DFT results

Task: estimate the r2SCAN+rVV10 result for one Ne atom in a-SiO₂ with a low mass density (at one cell's lowest site, centred 3.07 Å from the nearest atom of the undisturbed glass, closest contact Ne to O 3.08 Å) (remark: not checked against measurements; the glass is a bond-switching model).
Answer: solution energy E_sol (gas-phase reference, negative = bound) -0.11 eV and ZPE term in the dissolution energy 0.01 eV

Q: What does DFT-HSE06 give for the Σ49 (853)[-111] symmetric tilt grain boundary in diamond-cubic Si (remark: not checked against measurements; a lower structure may exist; may depend on the cell's size)?
A: The grain boundary formation energy is 0.879 J/m².

Q: What does DD-r2SCAN give for interstitial ruthenium diffusion in cubic InP [F4̄3m] (path: the lowest for long-range travel, charge 0) (remark: a rival form or path lies close; the same calculation in r2SCAN missed its lab check)?
A: The minimum eigenvalue of ΔPij = Pij(saddle) − ⟨Pij(ground state)⟩, averaged over orientations, P being the elastic dipole tensor (positive for expansion) is -2.3 eV, the intermediate principal value of the saddle-point elastic dipole tensor relative to the orientation-averaged ground state (positive = expansive) is 0.5 eV and the highest principal value of the activation elastic dipole tensor (saddle point minus orientation-averaged ground state, positive for expansion) is 4.4 eV.

Q: What does PBEsol ΔSCF on HSE06 geometries give for an N atom (bonded to 3 Ga at 1.86 to 1.87 Å; 5.6 Å from the defect's centre; 0.8 Å into the Al0.25Ga0.75N from the interface at the N face (000-1) of Al0.25Ga0.75N) at an N vacancy (charge -1; 1.4 Å into the amorphous Si3N4 from the interface at the N face (000-1) of Al0.25Ga0.75N) in a stack of Al₀.₂₅Ga₀.₇₅N capped with Si₃N₄ on its polar surfaces (remark: atoms' shifts narrowly missed their lab check; one small model of the interface; not converged with the cell's size)?
A: The N 1s binding energy shift referenced to the average in the interior of defect-free Al₀.₂₅Ga₀.₇₅N is -1.05 eV and the N 1s core-level shift in the initial-state approximation, relative to the average for atoms inside the Al₀.₂₅Ga₀.₇₅N in the absence of the defect is -0.92 eV.